DFT results

Crystal; Method; Huang-Rhys factor S; Stark dipole [D]; Triplet above the ground state [eV]
(+1, +1)%-strained hexagonal BN with the boron atoms at (-1,-2) and (-1,0) and the nitrogen atoms at (-1,-2) and (-1,-3) replaced by carbon; PBE; 2.71; 17.3; 1.42